Simulation summary

[r2SCAN+D3(BJ)] BaCaPt2Ga2(11-20) surface (space group P-3m1, #164), 4.4-Å-thick slab: work function φ = 3.08 eV
[HISS] YPt4Ge(001) surface (space group Pmma, #51), 13.7-Å-thick slab: work function φ = 3.89 eV
[rVV10] VSnPtS6 (space group Cm), sheet, 2 layers: magnetic moment = 0.11 μB per atom
[HISS] Y6PtIn2 (space group P-62m, #189): N(E) within ~0.4 eV of EF = 0.919 states/eV per atom
[LDA] GaGe2Bi, (110) film, about 8 Å thick, with Sb for the outermost Bi: work function φ = 4.49 eV
[r2SCAN] YVO3 (space group Pnma), (100) surface, 5.6 Å film: ionization energy = 3.60 eV
[r2SCAN] Cs2CoS2F (space group P-3m1, #164) (remark: doubtful: a label or description may not fit the structure that was computed): average electron effective mass = 1.03 m_e
[PBEsol] YRu4P2(001) surface (space group P4_2/mnm, #136), 5.6-Å-thick slab: work function φ = 4.43 eV